{"formula": "tetragonal (P42/nmc) Hf0.5Zr0.5O2 with Y on 6.25% of the cation sites and compensating vacancies on 1.56% of the O sites", "case": "stress-free, one quasi-random Hf15Zr15Y2O63 cell", "xc": "DFT-PBEsol", "shortest lattice parameter of the pseudocubic cell [Å]": 5.072, "middle pseudocubic lattice parameter [Å]": 5.081, "largest pseudocubic lattice parameter [Å]": 5.152}
{"formula": "aqueous half-reaction [Co(OH)4(H2O)2]⁻ + H⁺ + e⁻ ⇌ [Co(OH)3(H2O)]⁻ + 2 H2O", "xc": "LC-ωPBE-D3(BJ)/SMD//B3LYP-D4 with no outer waters", "remark": "the same calculation in ωB97M-V/SMD missed its lab check; the method's mean absolute error on like measurements is 0.44 V", "standard reduction potential E° versus the standard hydrogen electrode [V]": 1.87}
{"formula": "SiF4 adsorbed on Si-terminated TiSi2(111) (Strukturbericht C54)", "xc": "detailed balance with unit sticking on optB88-vdW//rev-vdW-DF2", "remark": "the same calculation in rev-vdW-DF2 missed its lab check on binding energies", "lg(k_des/s⁻¹) at T = 200 °C": 12.5, "lg(k_des/s⁻¹) at T = 300 °C": 12.8, "lg(k_des/s⁻¹) at T = 400 °C": 13.0}
{"formula": "adsorbate-free monoclinic HfO2(-111) surface", "case": "ordered monolayer of the thiol C18H38S (R-SH → RS* + H*, R = octadecyl, H* on a surface anion), coverage 2.29 molecules nm⁻², 1 per surface cell", "xc": "r2SCAN+rVV10 on rev-vdW-DF2 geometries", "remark": "not checked against measurements", "reaction energy per molecule relative to the uncoated surface and gas-phase molecules (negative = favorable) [eV]": -3.26}
{"formula": "loss of one H atom from adsorbed CH2NCH to the surface, forming CH2NC* and H*, on Si-terminated NiSi2(111)", "xc": "r2SCAN+rVV10//rev-vdW-DF2", "remark": "not checked against measurements; the surface itself rearranges", "ΔrE for separately adsorbed species [eV]": 0.24}
{"formula": "Al2O3 (amorphous, 7.2 surface OH per nm²)", "case": "surface Al atom (bonded to 5 O, and to O of the adsorbate; 2.1 Å below the adsorbate-free surface's top heavy atom) beside intact adsorbed CoCp(CO)2, surface concentration Γ = 0.90 nm⁻²", "xc": "r2SCAN on r2SCAN+rVV10 geometries", "remark": "one small patch, and a learned potential made the glass; the surface is metastable, as it has a lower form", "ground-state partial charge on Al from Bader analysis [e]": 2.52, "Bader charge of Al with the core hole (hole charge included) [e]": 2.96}
{"formula": "gas-phase reaction Nb(SiH3)Cl4 → NbCl4 + SiH3", "xc": "a collision-limit estimate on ωB97M(2)//PBE0-D3(BJ)", "remark": "not checked against measurements", "upper-limit estimate of log10(k∞ / s⁻¹) at T = 200 °C": 2.2, "upper-limit estimate of log10(k∞ / s⁻¹) at T = 300 °C": 4.9, "upper-limit estimate of log10(k∞ / s⁻¹) at T = 400 °C": 6.8}
{"formula": "an isolated pair of neutral Na and Sb atoms", "case": "lowest electronic state found, relative to the separate atoms", "xc": "scalar-relativistic LDA", "remark": "not checked against measurements", "interatomic potential at 0.2 Å [eV]": 10051.6, "interatomic potential at 0.25 Å [eV]": 6184.5, "interatomic potential at 0.3 Å [eV]": 4092.9, "interatomic potential at 0.35 Å [eV]": 2852.9, "interatomic potential at 0.4 Å [eV]": 2031.7, "interatomic potential at 0.45 Å [eV]": 1463.4}